Calculated properties

PbGeAs4Te8 (Cm, No. 8) was studied in PET-OMat-S (machine-learned potential) (remark: doubtful: it includes the strain energy of another functional's geometry), where its energy of mixing ΔE_mix (reference states: GeAs2Te4 and PbAs2Te4, both in space group R3m) equals -4.550 meV/atom.